First-principles data

Formula; Symmetry; Case; Method; Remark; Result
Cu; Fm-3m; In-Pt pair (In on Cu's site and Pt on Cu's site), 108-site supercell, 4.41 Å apart, on lattice sites 4.37 Å apart, sharing 2 host neighbours; RPBE on rescaled r2SCAN geometries; the same calculation in r2SCAN missed its lab check on indium's pairs in Cu and Ag; binding energy (positive for attraction) 0.027 eV
gas-phase dissociative ionization e⁻ + InH2(NHtBu) → InH(NHtBu) + H⁺ + 2 e⁻; -; -; r2SCAN-D4//ωB97X-D3(BJ); not checked against measurements; thermodynamic threshold (T = 0 K) 16.52 eV
the gas-phase abstraction Ir(MeCp)(chd) + OH → Ir(cyclo[C(CH2)CHCHCHCH])(chd) + H2O; -; chd: 1,3-cyclohexadiene; transition-state theory with Eckart tunneling on ωB97M-V//ωB97X-D3(BJ); not checked against measurements; "log₁₀ reaction probability per collision (100 °C, high-pressure limit) -4.1; log₁₀ reaction probability per collision (200 °C, high-pressure limit) -4.1; log₁₀ reaction probability per collision (300 °C, high-pressure limit) -4.0; log₁₀ reaction probability per collision (400 °C, high-pressure limit) -4.0"
the reaction Rh(EtCp)(cod)* → Rh(cyclo[C(CHCH3)CHCHCHCH])(cod)* + H* on Rh(111); -; cod: 1,5-cyclooctadiene; RPBE//rev-vdW-DF2; this method puts whole depositions too far uphill; reaction energy relative to isolated adsorbed species, without coadsorbate interactions -0.56 eV
AlEt3 adsorbed on bare α-Al2O3(0001); -; coverage 0.73 per nm², reacted: split into AlC2H5 (on O) and 2 × C2H5 (on Al), 2 Al-C bonds opened; rev-vdW-DF2//r2SCAN+rVV10; "not checked against measurements; counts from the monomer, though the vapour can be largely dimers; other products may be lower"; energy of reactive adsorption from the gas phase, negative for exothermic adsorption -4.32 eV
Sn; I4_1/amd; [001](110) slip; LDA on r2SCAN geometries; not checked against measurements; unstable stacking-fault energy, relaxed only along the normal 265 mJ/m²
a-SiO2 slab with 4.1 surface OH per nm²; -; "bis(cyclopentadienyl)dihydridomolybdenum adsorbed on a full inhibitor layer of bis(dimethylamino)dimethylsilane (bound by SiMe2(NMe2)2 + H* → SiC4H12N* + C2H7N; 2.1 per nm²), lateral cell area 1.45 nm², under 10 Pa of gas"; transition-state theory on r2SCAN+rVV10; "not checked against measurements; one patch of a glass that a learned potential made; the slab has a lower form; with estimated vibrations"; log10 of the equilibrium fractional coverage by the intact molecule at 250 °C, ignoring reactions -6.3
aqueous equilibrium [CoF5(H2O)]²⁻ ⇌ [CoF5(OH)]³⁻ + H⁺; -; -; PBE0-D3(BJ)/SMD//B3LYP-D4 with no outer waters and a literature proton hydration energy; "the same calculation in ωB97M-V/SMD missed its lab check; the method's mean absolute error on like measurements is 4.1 log units; a species may have a lower form"; ionisation constant pKa at 25 °C 9.6
interstitial F in amorphous InGaZnO4; -; at a site where it rests at charge -1 as a fluoride ion, with F bonded to Ga at 1.93 Å, Zn at 2.01 Å, Zn at 2.29 Å, Fermi level at the conduction band minimum, against ½F2; DFT (r2SCAN); "a learned potential made the glass; not checked against measurements; one site in one model"; E_form, charge state -1 -3.49 eV
β-Si3N4(0001) with 6.0 NH2 and 6.0 NH per nm²; -; "B atom (in BClH2N; bonded to N and Cl, and to N of the surface) of the adsorbed product of the step N-BCl2* + NH3 → N-BCl(NH2)* + HCl (earlier: BCl3 binds at N-H and loses Cl as HCl), coverage 0.67 per nm²"; r2SCAN+rVV10; the product may have lower forms; "r(B-N) 1.40 Å; r(B-Cl) 1.82 Å; d(B–N_surf) 1.41 Å; vertical position with respect to the top non-H surface atom prior to adsorption 1.3 Å"
vapor-phase conversion of RhCl(CO)2 and N2O to RhOCl(CO)2 and N2 via oxygen transfer; -; -; transition-state theory with Eckart tunneling on PW6B95-D3(BJ)//ωB97X-D3(BJ); "the same calculation in ωB97M-V missed its lab check on rates; needs a change of spin, so may be far slower"; "log10 k (k in cm³ molecule⁻¹ s⁻¹, 100 °C, singlet path, high-pressure limit) -30.1; log10 k (k in cm³ molecule⁻¹ s⁻¹, 200 °C, singlet path, high-pressure limit) -26.5; log10 k (k in cm³ molecule⁻¹ s⁻¹, 300 °C, singlet path, high-pressure limit) -24.1; log10 k (k in cm³ molecule⁻¹ s⁻¹, 400 °C, singlet path, high-pressure limit) -22.4"
bare Ge(111), with adatoms and rest atoms (2×2); -; etch step NF3(g) → F (on 1 Ge) + NF2 (near the surface, with no covalent bond to it) (NF3 breaking its N-F bond), 1.66 nm² cell; transition-state theory on RPBE//r2SCAN+rVV10; "not checked against measurements; the path was followed in a higher electronic state"; "log10 of the rate per vacant site in s⁻¹ for barrier crossing from the gas phase, 1 Torr and 25 °C -3.2; log10 of the rate per vacant site in s⁻¹ for barrier crossing from the gas phase, 1 Torr and 250 °C -0.6; log10 of the rate per vacant site in s⁻¹ for barrier crossing from the gas phase, 1 Torr and 600 °C 1.0"